Calculated properties

r²SCAN run on Ca2In4Sn3 (C2/m) finished: permittivity at 633 nm (ε1) = -22, permittivity at 633 nm (ε2) = 24
r²SCAN run on Co2ZnAl (Fm-3m) finished: permittivity at 633 nm (ε1) = -4.7, permittivity at 633 nm (ε2) = 16
r²SCAN run on Ca2ZnGa (Amm2) finished: permittivity at 633 nm (ε1) = -9.2, permittivity at 633 nm (ε2) = 12
r²SCAN run on Th5Pb3 (P63/mcm) finished: permittivity at 633 nm (ε1) = 0.14, permittivity at 633 nm (ε2) = 23
r²SCAN run on LiPdPtGa (I-4m2) finished: permittivity at 633 nm (ε1) = -8.8, permittivity at 633 nm (ε2) = 15
r²SCAN run on MgCo6Ge6 (P6/mmm) finished: permittivity at 633 nm (ε1) = 3.7, permittivity at 633 nm (ε2) = 14
r²SCAN run on ScZrP (P-62m) finished: permittivity at 633 nm (ε1) = 0.43, permittivity at 633 nm (ε2) = 33
r²SCAN run on BaPd4CuSb2 (R-3m) finished: permittivity at 633 nm (ε1) = -0.24, permittivity at 633 nm (ε2) = 15
r2SCAN+rVV10 run on Ba4SnTeBr2 (P2/m) finished: permittivity at 633 nm (ε1) = 5.0, permittivity at 633 nm (ε2) = 4.3
r²SCAN run on SrNi2Rh (R-3m) finished: permittivity at 633 nm (ε1) = -6.3, permittivity at 633 nm (ε2) = 14
r²SCAN run on LiGe (I41/a) finished: permittivity at 633 nm (ε1) = 12, permittivity at 633 nm (ε2) = 23
r²SCAN run on Ba3Ag9Ga2 (Immm) finished: permittivity at 633 nm (ε1) = -10, permittivity at 633 nm (ε2) = 14
r²SCAN run on Pt2AgGa2 (P4/mbm) finished: permittivity at 633 nm (ε1) = -4.0, permittivity at 633 nm (ε2) = 19
r²SCAN run on Mg4Ga2Al5 (P2/m) finished: permittivity at 633 nm (ε1) = -33, permittivity at 633 nm (ε2) = 23
r²SCAN run on La2Pd6As (R-3m) finished: permittivity at 633 nm (ε1) = 5.7, permittivity at 633 nm (ε2) = 16
r²SCAN run on ZrAlB4 (P6/mmm) finished: permittivity at 633 nm (ε1) = 2.8, permittivity at 633 nm (ε2) = 13
r²SCAN run on Hf2ZrRu5B2 (P4/mbm) finished: permittivity at 633 nm (ε1) = 17, permittivity at 633 nm (ε2) = 19
r²SCAN run on Pt2AgIn (Cmmm) finished: permittivity at 633 nm (ε1) = -5.8, permittivity at 633 nm (ε2) = 20
r²SCAN run on ErFe4Al9Si6 (P42/nmc) finished: permittivity at 633 nm (ε1) = 21, permittivity at 633 nm (ε2) = 28
r²SCAN run on Sc2RuAu (P4/mmm) finished: permittivity at 633 nm (ε1) = -1.5, permittivity at 633 nm (ε2) = 14
r²SCAN run on VRh2Cu (Fm-3m) finished: permittivity at 633 nm (ε1) = 8.0, permittivity at 633 nm (ε2) = 48
r2SCAN+rVV10 run on SrCa2InN (P4/mmm) finished: permittivity at 633 nm (ε1) = 3.6, permittivity at 633 nm (ε2) = 5.6
r2SCAN+rVV10 run on Ba2Sn4Bi5 (C2/m) finished: permittivity at 633 nm (ε1) = -9.9, permittivity at 633 nm (ε2) = 22
r²SCAN run on SrCaSn2 (P4/mmm) finished: permittivity at 633 nm (ε1) = -5.6, permittivity at 633 nm (ε2) = 7.3